Formula; Space group; System; Theory; Remark; Result
BaBiO₂Br; I4mm; -1% [110] uniaxial strain; HSE06@PBE; -; calculated band gap 2.93 eV
ScInNb₂S₄Se₄; -; nanosheet, in-plane εxx = εyy = +2%; rVV10; doubtful; conduction band minimum below the vacuum level 5.61 eV